1. NbSb$_2$S$_2$ (#187): vdW-DF-cx atomic volume 22.9 Å^3/atom
2. AgSb$_2$Se$_3$Br (#12): r2SCAN+rVV10 static dielectric constant ε$_0$ 73.7
3. Ta$_2$CSe$_2$ (#164): r²SCAN net spin moment 0.00 μB per atom
4. AgScP$_2$S$_6$ (#163): r2SCAN+rVV10 computed band gap 2.15 eV
5. FeGeSe$_2$ (#31): r²SCAN D$_{calc}$ 4.94 g cm⁻³, atomization energy per atom 3.67 eV/atom
6. TiMoSn (#63): r²SCAN (remark: the magnetic order is undecided) net spin moment 0.07 μB per atom
7. RbTi$_2$F$_9$ (#15): r²SCAN static dielectric constant ε$_0$ 7.8
8. Na3LiTi2O6 (P1): HSE net spin moment 0.00 μB per atom